Ge(100)-(2×1), with one H on each dimer atom, after replacing 3.1 H per nm² by F, removal of one surface atom as GeF(g), 1.28 nm² cell; r2SCAN+rVV10 (remark: not checked against measurements; an upper bound); minimum removal energy over the sites sampled, any ligands coming from the surface 4.97 eV
silicon (100) surface, initially bare with p(2×2) buckled dimers, with 3.4 × 10¹⁴ S atoms/cm² adsorbed, removal of one surface atom as Si(g), 1.18 nm² cell; rev-vdW-DF2//r2SCAN+rVV10 (remark: not checked against measurements; a rebuilt layer, which a real surface needn't reach; an upper bound); minimum removal energy over the sites sampled, any ligands coming from the surface 5.96 eV